DFT-PBE gives CuCo₂Ge₂ in #51 a net magnetic moment of 0.11 μB per atom.
PBE+U gives Mn₂SnO₅ in #63 a net magnetic moment of 0.00 μB per atom.